Simulation summary

SevenNet-l3i5 (machine-learned potential) run on TiV₂C₂ in Immm, #71 finished: volume = 11.1 Å³ per atom
r²SCAN+D3(BJ) run on Cd₃Te₂Cl₂ in I2₁3, #199 finished: volume = 28.6 Å³ per atom
GW (G0W0@HSE06) run on TaTe2H in R3m finished: computed electronic band gap = 1.82 eV
HSE06+D3(BJ) run on KSnFI2 in P21/m, +3% biaxial strain in the (001) plane, other dimensions held finished: computed electronic band gap = 3.17 eV
HSE06 hybrid DFT run on Ti2NbSn in Fm-3m finished: computed electronic band gap = 0.00 eV
PET-MAD-S 1.6+D3(BJ) (machine-learned potential) run on CdHg2Te3 in Cmc21 finished: lowest optical phonon frequency at Γ (imaginary shown as negative) = 18.73 cm-1
DFT (PBEsol) run on MgSn₅ in P6̄2m, #189, uniaxially strained by +2.25% along [0001], zero transverse strain finished: lowest optical phonon frequency at Γ (imaginary shown as negative) = 17.20 cm-1
HSE06 hybrid DFT run on Rb₂ZnGeS₄ in I4̄2m, #121, with the lattice vectors of Rb₂ZnGeSe₄ (remark: without LO-TO splitting) finished: highest-frequency Γ mode without LO–TO splitting = 385 cm-1